MgPd2Al (P4/mmm) | DFT-r2SCAN | Pd-4d N(EF) per eV per Pd atom 0.23 | Al-3p N(EF) per eV per Al atom 0.47
ZrRu4Ga3 (R-3m) | DFT-r2SCAN | number of 4p electrons per gallium atom in filled states 2.1 | barycentre of the filled part of the Ga 4p band referenced to the Fermi energy -3.51 eV